Calculated properties

At the r²SCAN+rVV10 level, the (102) surface of SbAsS3 [Pnma] (ending in half a plane of S over Sb, from the bulk band edges) shows an EA of 4.1 eV.

At the DFT-r2SCAN level, the (001) surface of Ni3Sn(PO4)4 [Pm] (ending in O over P, O, 2 O, Ni, Ni, 2 O, O, P, O, O, P, O, 2 O and Sn, from the bulk band edges) (remark: The electron affinity lies outside the usual range, so it may be wrong) shows an EA of 8.6 eV.